Calculated properties

CuPt-ordered AsGa2P [R3m, no. 160], (11-20) slab, 5.9 Å film
functional: DFT-LDA
calculated smallest valence-to-conduction band gap at the same k-point: 0.476 eV
experiment: GaP0.5As0.5 (alloy, F-43m): smallest direct gap 2.04 eV (polycrystal, 1e+17 carriers per cm³, 300 K, electroreflectance)